Simulation summary

Compound & Symmetry & System & Method & Result \\
\hline
HfZr$_2$TiN$_4$ & P4mm, no. 99 & - & optB88-vdW & density of states within about 0.2 eV of the Fermi level 0.375 states/eV per atom \\
Cu3Al5 & C2/m & - & PBEsol & density of states within about 0.2 eV of the Fermi level 0.328 states/eV per atom \\
Y$_3$CTe & Cmcm, no. 63 & (110) facet, 14.6 Å thick film & PBEsol & density of states within about 0.2 eV of the Fermi level 0.855 states/eV per atom \\
RuCoNiAl & - & slab model of the (100) surface, approximately 7 Å thick & vdW-DF-C09 & density of states within about 0.2 eV of the Fermi level 1.352 states/eV per atom; spin polarisation near the Fermi level -32.91 %; largest spin moment on one atom 1.336 μB \\
Ba6CaMg & - & (100) film, about 10 Å thick ({110} on the underlying tetragonal axes) & LDA & density of states within about 0.2 eV of the Fermi level 1.665 states/eV per atom \\
Ni$_5$Ge & C2/m, no. 12 & - & r2SCAN+rVV10 & density of states within about 0.2 eV of the Fermi level 0.925 states/eV per atom; spin polarisation near the Fermi level -54.09 %; largest spin moment on one atom 0.489 μB \\
ScAuZnAl & - & (110) film, about 9 Å thick, with Cd for the outermost Zn & HISS+SOC & density of states within about 0.2 eV of the Fermi level 0.278 states/eV per atom \\
Sc4AgCu & P4/mmm & (110) surface, 9.1 Å film & HISS & density of states within about 0.2 eV of the Fermi level 0.532 states/eV per atom; spin polarisation near the Fermi level -1.24 %; largest spin moment on one atom 0.248 μB \\